{"formula": "indium-doped HfO2, monoclinic P21/c polymorph, 6.25% cation-site substitution, 1.56% of O sites vacant as compensation", "case": "lattice-matched to the polar phase's (111) plane under -2% biaxial strain, own minimum-energy orientation, cation disorder from a single Hf30In2O63 SQS", "xc": "r2SCAN+rVV10", "remark": "not checked against measurements; the monoclinic phase is strongly distorted", "energy relative to the polar orthorhombic Pca2_1 film [meV per formula unit]": 9.6}
{"formula": "sphalerite-type ZnO with Si occupying 4.17% of the cation sublattice and compensating vacancies occupying 4.17% of it", "case": "zero stress, one Zn44Si2O48 special quasirandom structure (SQS)", "xc": "r2SCAN+rVV10", "remark": "not checked against measurements", "a lattice parameter [Å]": 4.523}
{"formula": "niobium at the coincidence-lattice interface of copper (111) with the tantalum-terminated (0001) face of WC-type TaN", "case": "1 solute per 0.66 nm², 4:3 surface unit cell match, twist angle 30°, TaN strain -0.6% and -0.6%", "xc": "r2SCAN", "remark": "not checked against measurements; an idealized interface, with no sites tried inside the TaN", "segregation energy at the most stable site, relative to a substitutional site in bulk Cu (negative = favorable segregation) [eV]": -0.77}
{"formula": "zincblende indium monophosphide", "case": "(N_P + P_In) complex, charge +1, spin 1/2, about C3v symmetry, nucleus: N with 3 In at 2.21 Å, part of the defect and with the most spin", "xc": "r2SCAN on HSE06 geometries", "remark": "this charge is never the stable one", "¹⁴N quadrupole coupling constant e²qQ/h [MHz]": 2.56, "site spin magnetisation (Voronoi-cell integration) [electrons]": 0.832}
{"formula": "one Zn atom filling a single Si vacancy 2.6 Å beneath the Si/Ti-terminated (0001) facet of Ti5Si3", "xc": "rev-vdW-DF2", "remark": "this method missed its lab check on pure metals", "Zn_Si defect formation energy with chemical potentials from solid Zn and solid Si [eV]": 1.69, "impurity segregation energy, E(this site) − E(same site type 5.1 Å deep) [eV]": -0.10}
{"formula": "2H-WS2", "sg": "P63/mmc", "case": "N on S's site next to Ta on W's site, 2H polytype, at the measured lattice, charge 0, Cs symmetry, local vibrational mode: the 2nd highest of 4, mainly a stretch of Ta-N", "xc": "PBEsol", "harmonic wavenumber ν̃ [cm^-1]": 600}
{"formula": "NH-terminated TiN(111) (1 ML of NH on the sites of the next N layer)", "case": "N atom (in C8H24N4Ta; bonded to 2 C and Ta; accepting an H bond from N; one of 4 alike) of the adsorbed product of the step N-H* + Ta(NMe2)5 → N-Ta(NMe2)4* + HNMe2, coverage 1.08 × 10¹⁴ cm⁻²", "xc": "PBEsol ΔSCF on r2SCAN+rVV10 geometries", "remark": "not checked against measurements; an idealized termination; the product may have lower forms; the hole is probably overscreened in this small cell", "core-level N 1s binding-energy shift (relative to N bonded to 2 C and Ta in gaseous Ta(NMe2)5, a mean over 5 such atoms, after adding the adsorbate-free surface's work function) [eV]": -2.06}
{"formula": "4H-carborundum", "sg": "P63mc", "case": "point defect S_Si, 4H polytype, charge 0, Cs symmetry, local vibrational mode: the highest of 4 found about its light atoms, mostly of atoms other than the defect's S, in a phonon gap", "xc": "r2SCAN", "remark": "its lab check passed, but had no case like this", "isotopic shift of the harmonic frequency on replacing the defect's ³²S with ³⁴S [cm^-1]": -0.7}
{"formula": "BiSbTe3", "sg": "P2/m", "case": "interstitial Si, an ordered alloy", "xc": "DD-RSH-CAM", "remark": "an unsure finite-size correction; a lower state may be missing; spin-orbit coupling matters here, and is left out; a charge may not be stable; this method missed its lab check", "(+4/+2) thermodynamic transition level above the valence band edge [eV]": 0.24, "(+4/+2) thermodynamic transition level below the conduction band edge [eV]": 0.23}
{"formula": "ferroelectric orthorhombic (Pca2_1) Hf0.5Zr0.5O2(111) sandwiched between short-circuited Ir(111) electrodes", "case": "6 cation planes thick, ordered alloy, fcc Ir strained to fit the film, abrupt single-domain model, polarization counted from cubic fluorite, with 1 O added for each outermost cation at its top interface, polarized toward the top interface", "xc": "PBEsol on r2SCAN+rVV10 geometries", "remark": "the same calculation in HSE06 missed its lab check", "electron barrier height for polarization directed away from the interface [eV]": 1.90, "E_C − E_F at the interface that the polarisation points towards [eV]": 2.72, "E_F − E_V at the interface that the polarisation points away from [eV]": 2.12, "hole barrier height for polarization directed toward the interface [eV]": 1.30}
{"formula": "α-cristobalite SiO2(101) with 4.9 single silanols per nm²", "case": "band of the O-H stretch of OH bonded to Si (the higher in wavenumber of 2 such; one mode per cell) at the reacting site after the step Zn-O-H* + HfCl4 → Zn-O-HfCl3* + HCl (earlier: ZnMe2 binds at O-H and loses Me as CH4, then H2O replaces the grafted group's Me with OH, releasing CH4), 1.6 nm² cell", "xc": "PBEsol", "remark": "not checked against measurements; the product may have lower forms", "infrared intensity per cell for polarization perpendicular to the surface [km/mol]": 45}
{"formula": "parallel bilayer of GaSe-type AlSe on PtSe2 in AbC AbbA stacking", "case": "site letters run upward, cations lowercase and anions uppercase, layers constrained to equal in-plane lattice constants", "xc": "rev-vdW-DF2", "remark": "not checked against measurements", "valence band edge referenced to the upper vacuum level [eV]": -5.417, "E_C − E_vac,top [eV]": -4.261}
{"formula": "substrate-free Hf0.5Zr0.5O2 film with a thickness of 8 cation layers, cut parallel to the (011) plane of the polar Pca21 crystal", "case": "polar axis [001], Hf planes alternating with Zr planes, NH-for-O substitution at a coverage of 1 per 37 Å² on each surface", "xc": "r2SCAN on r2SCAN+rVV10 geometries", "remark": "not checked against measurements; includes the effect of the field from its faces' net charge; the bare film is only metastable; it may have no barrier to the lower form; only metastable", "formation energy per NH replacing one O of the pristine slab, using NH3 and producing H2O (negative if favorable) [eV]": 1.118}
{"formula": "homogeneous gas-phase protolytic reaction between RhF6 and CH3OH producing Rh(CH3O)F5 and HF", "xc": "ωB97M-V//ωB97X-D3(BJ)", "remark": "this method missed its lab check on activation energies; a structure keeps a stray imaginary mode", "activation enthalpy ΔH‡ at 298 K (quartet pathway, relative to isolated reactants) [kJ/mol]": -67.5}
{"formula": "amorphous In-Ga-Zn oxide (In:Ga:Zn = 1:3:6)", "case": "Zn atom (bonded to 4 O; 2.95 Å from the defect) at interstitial H (charge -1; as H on metal; nearest metals Zn at 1.6 Å, Zn at 1.7 Å, Zn at 2.9 Å, Zn at 3.1 Å and Zn at 3.2 Å)", "xc": "HSE06 on r2SCAN geometries", "remark": "such values missed their lab check; a learned potential made the glass; usually not the lowest form at this charge; includes a lasting rearrangement of the glass", "⁶⁷Zn quadrupole coupling C_Q (eQV_zz/h) [MHz]": 25.5}
{"formula": "the reaction SiCl3N(C(CH3)(NCH(CH3)2))(CH(CH3)2)* → SiCl2N(C(CH3)(NCH(CH3)2))(CH(CH3)2)* + Cl* on Ni/Si-terminated NiSi(010) (axes b < a < c)", "xc": "harmonic transition-state theory on rev-vdW-DF2", "remark": "this method missed its lab check on barriers", "log10 of the reverse rate constant in s⁻¹ at 300 °C, per site at unit coverages": -4.7, "log10 of the reactive sticking coefficient at 300 °C": -1.3}
{"formula": "silicon substituting for hafnium near the interface of amorphous HfO2 on amorphous InGaZn4O7", "case": "1.0 Å from interface 1 in a-HfO2, coordinated by 7 O", "xc": "r2SCAN", "remark": "one site in one model; shallow levels aren't counted; includes a wider rearrangement of the stack", "thermodynamically stable charge state for all Fermi levels in the gap of amorphous InGaZn4O7 [e]": 0.00}
{"formula": "a-InGaZnO (In:Ga:Zn = 1:1:2)", "case": "Ga atom (neighbours O at 1.81, 1.83 and 1.83 Å; nearest metal Zn at 2.91 Å; 1.77 Å from the defect) with the most spin in its sphere at an O vacancy with one H 4.0 Å away (charge 0; as H on metal; the missing O was bonded to 2 In and 2 Zn; the metals nearest to the vacant site are Ga at 1.8 Å, In at 2.0 Å, Zn at 2.1 Å, Zn at 2.8 Å and Zn at 3.3 Å)", "xc": "r2SCAN", "remark": "not checked against measurements; a learned potential made the glass; this method's Ga and In couplings were 30 to 70% too small in two measured radicals; the isotropic part lacks core polarization; this form is never the stable one in HSE06", "isotropic ⁶⁹Ga hyperfine interaction A_iso [MHz]": 811, "smallest-magnitude principal component of the ⁶⁹Ga HFC tensor [MHz]": 757, "intermediate-magnitude principal value of the ⁶⁹Ga hyperfine tensor [MHz]": 760, "⁶⁹Ga HFC tensor principal value of greatest magnitude [MHz]": 917}
{"formula": "amorphous organosilica (SiCOH) with a quarter of its siloxane linkages replaced by Si-CH2-Si (represented by Si32C16O48H32)", "case": "reaction Si-C + H2S → Si-SH + H-C of one molecule with one Si-C bond, one site picked for a low-lying TS, d(Si–C) = 1.85 Å, attacked Si bound to 2 O + 2 C, leaving C to 2 H + 2 Si, ∠Si–C–X = 106°, 111°, 114°", "xc": "r2SCAN+rVV10", "remark": "this method missed its lab check on reaction energies; the glass is a bond-switching model", "free energy change of the reaction at 25 °C with every gaseous species at 1 bar [eV]": 0.93, "free energy change of the reaction at 400 °C with every gaseous species at 1 bar [eV]": 1.49, "free energy change of the reaction at 900 °C with every gaseous species at 1 bar [eV]": 2.19}
{"formula": "a-InGaZnO (In:Ga:Zn = 4:1:1)", "case": "In atom (neighbours O at 2.04, 2.09, 2.11, 2.21 and 2.38 Å; nearest metal Zn at 3.13 Å; 2.57 Å from the defect) at interstitial H (charge +1; as a hydroxyl; nearest metals In at 2.6 Å, In at 2.7 Å, In at 2.7 Å, In at 3.0 Å and In at 3.1 Å)", "xc": "LAK ΔSCF on r2SCAN geometries", "remark": "not checked against measurements; a learned potential made the glass; without the cell's charged background, about 0.2 eV higher per unit of positive charge", "In 3d core-level shift (CLS) from the mean In binding energy in the pristine film [eV]": 0.36}
{"formula": "WO2Cl2 (g) + 3 H2 (g) = W (s) + 2 HCl (g) + 2 H2O (g)", "xc": "ωB97M-V with measured sublimation enthalpies", "remark": "this method missed its lab check", "reaction enthalpy at 298 K [eV]": -0.25}
{"formula": "α-gallium sesquioxide", "sg": "R-3c", "case": "point defect Co_Ga", "xc": "r2SCAN", "remark": "this charge state isn't settled", "QTAIM charge of the Co atom with the defect in the +3 charge state [e]": 1.79}
{"formula": "MoC", "sg": "P-6m2", "case": "interstitial Cr", "xc": "r2SCAN", "q_Bader(Cr) [e]": 0.40, "magnetic moment on the Cr atom [μB]": 0, "Ω_rel [Å^3]": 13.2, "nearest Cr–C separation [Å]": 2.14, "nearest Cr–Mo separation [Å]": 2.25}
{"formula": "a-InGaO (In:Ga = 2:1)", "case": "O atom (bonded to 3 In and 1 Ga; 3.13 Å from the defect) at an O vacancy holding one H (charge +1; as H on metal; the missing O was bonded to 2 In and 1 Ga; nearest metals Ga at 1.9 Å, In at 2.3 Å, In at 2.6 Å, In at 3.2 Å and In at 3.4 Å)", "xc": "r2SCAN", "remark": "not checked against measurements; a learned potential made the glass; without the cell's charged background, about 0.2 eV higher per unit of positive charge; with the core hole its sign may differ", "initial-state O 1s core-level binding energy shift relative to the O average in the defect-free film [eV]": 0.20, "O 1s BE shift (initial state only, same atom, defective minus pristine) [eV]": 0.18}